Computed values

r2SCAN+D3(BJ) run on Zr4AuAg in P4/mmm, (110) surface, 4.6 Å film finished: vacuum work function = 4.0 eV
r2SCAN+SOC run on Pt5Cu2Ga (100) surface in Pbam, No. 55, 5.4 Å thin film (remark: doubtful: it includes the strain energy of another functional's geometry) finished: surface energy = 1.9 J m-2
PET-OMat-S+D3(BJ) (machine-learned potential) run on Cs2MoOBr5 (100) surface in I4mm, No. 107, 15.0 Å thin film finished: surface energy = 0.2 J m-2
PBEsol run on L12 TiIr3 in Pm-3m, No. 221, substitutional tungsten impurity at the iridium site (W_{Ir}), 4.17% W substitution finished: N(E) within ~0.4 eV of E_F = 0.719 states/eV per atom
r2SCAN+SOC run on Nb4GaGe in P4/mcc, (101) surface, 8.0 Å film finished: N(E) within ~0.2 eV of E_F = 0.774 states/eV per atom
TM run on Mg3Ag2Al7 in R-3m, No. 166 finished: N(E) within ~0.4 eV of E_F = 0.346 states/eV per atom
SevenNet-l3i5 (machine-learned potential) run on Cu3AsTe4 in I-42m, No. 121, neutral arsenic-on-tellurium antisite (As_{Te}), 32-atom supercell, referenced to the pure elements finished: ΔE_f = 0.7 eV
HSE06 run on Hf2Ti5N7 in R-3m, No. 166, substitutional phosphorus impurity at the nitrogen site (P_{N}) (site 4 of 4), 14.3% P substitution finished: N(E) within ~0.4 eV of E_F = 0.347 states/eV per atom